DFT results

Ta2MoCN2 in Pm by MACE-MPA-0 (machine-learned potential) (remark: doubtful: it relaxed to a cell whose proportions differ from the given one's by over 8%) => lowest optical phonon at the zone centre (negative if imaginary) 73.32 cm⁻¹
WP in I41md by HSE06 hybrid DFT (remark: doubtful: it includes the strain energy of another functional's geometry) => energy relative to the Pnma structure 11.99 meV/atom
LiRuAs2O6 in R3 by r2SCAN meta-GGA (remark: not the ground state; doubtful) => bulk modulus 49 GPa
CsAuCdSe2 in Cmme by r2SCAN meta-GGA => volume 31.4 Å³ per atom
K2ZnSiS4 in I-4 by PET-OMAD-S (machine-learned potential) => lowest optical phonon at the zone centre (negative if imaginary) 61.12 cm⁻¹
Ba2Lu2Ag2SeS5 in Cm by DFT (PBEsol) => energy of formation -1.61 eV per atom
pseudocubic Si3P4 in P-43m by GW (G0W0@HSE06) => computed smallest direct gap 1.309 eV
BaAl4Ge2Si in P4/mmm by SevenNet-l3i5 (machine-learned potential) (remark: doubtful: it relaxed to a cell whose proportions differ from the given one's by over 8%) => shear modulus (Hill average) 6.75 GPa, Young's modulus (Hill average) 19.09 GPa, elastic constant C11 45.27 GPa, elastic constant C12 27.76 GPa, elastic constant C13 34.56 GPa, elastic constant C33 51.39 GPa
AuAl in P63/mmc by vdW-DF2 => density of states within about 0.2 eV of the Fermi level 0.345 states/eV per atom, mean Fermi velocity 10.84 10⁵ m/s
CaC2-type BaO2 by DD-r2SCANH => computed band gap 5.15 eV
ordered Sc0.5Ga0.5N in Pmn21 by r2SCAN meta-GGA => density 4.609 g/cm³, mean distance to the nearest neighbour 1.990 Å, lattice constant a 3.309 Å, lattice constant b 6.707 Å, lattice constant c 4.633 Å, mean distance from the Ga site to its 4 nearest neighbours 1.974 Å
Cd2HgZn3Se6 in P3m1, in the Cd2HgZn3S6 lattice by optB86b-vdW => computed smallest direct gap 0.496 eV
CuGe2As3 in Cc, in the CuSn2As3 lattice by r2SCAN meta-GGA (remark: without LO-TO splitting) => top optical phonon 226 cm⁻¹
MgSc2Zn in P4mm by DFT (PBEsol) => density of states within about 0.2 eV of the Fermi level 1.105 states/eV per atom, mean Fermi velocity 2.845 10⁵ m/s, shear modulus (Hill average) 36.97 GPa, Young's modulus (Hill average) 91.50 GPa, elastic constant C11 94.69 GPa, elastic constant C12 29.78 GPa
Rb2Cu2TeSe in Amm2 by r2SCAN+D3(BJ) (remark: without LO-TO splitting) => top optical phonon 320 cm⁻¹
CuAl2-type Zr2Ni, +2.25% [110] uniaxial strain, lateral dimensions fixed by EAM (force field) => energy relative to the unstrained cell 5.135 meV/atom, uniaxial stress, positive in tension 3.973 GPa